| compound | space group | functional | result |
|---|---|---|---|
| tetragonal CoAl5 | I4/mcm, #140 | r²SCAN | ε″ (interband, 3 eV) 34; ε″ (interband, 5 eV) 7.7 |
| tetragonal Sr2Ir4InSb3 | P-4m2, #115 | r²SCAN | ε″ (interband, 3 eV) 8.1; ε″ (interband, 5 eV) 6.1 |
| quaternary Heusler MnCoNiSn | F-43m | r²SCAN | ε″ (interband, 0.5 eV) 3.5; ε″ (interband, 0.75 eV) 2.4; ε″ (interband, 1 eV) 3.4; ε″ (interband, 1.25 eV) 4.3; ε″ (interband, 1.5 eV) 7.9; ε″ (interband, 2 eV) 19 |
| cubic Rh7Pd | Fm-3m, #225 | r²SCAN | ε″ (interband, 3 eV) 15; ε″ (interband, 5 eV) 3.7 |